DFT results

According to PBE, CsNiCrBr$_{6}$ (F$\bar{4}$3m, #216) has a crystallographic density D$_{x}$ of 4.37 g/cm3, an energy above the convex hull of competing phases of 235 meV per atom, an E$_{coh}$ of 2.67 eV per atom and a density of states at the Fermi energy of 0.21 per eV per atom.
According to r²SCAN, MgS$_{2}$ (I4/mcm, #140) has a crystallographic density D$_{x}$ of 2.80 g/cm3, an energy above the convex hull of competing phases of 211 meV per atom and an E$_{coh}$ of 3.45 eV per atom.
According to r²SCAN, Th$_{2}$PN$_{2}$ (C2/m, #12) has a crystallographic density D$_{x}$ of 8.18 g/cm3, an E$_{coh}$ of 6.71 eV per atom and a density of states at the Fermi energy of 0.042 per eV per atom.
According to r2SCAN+U, Cr$_{2}$MoO$_{6}$ (P2$_{1}$2$_{1}$2, #18) has a crystallographic density D$_{x}$ of 5.34 g/cm3.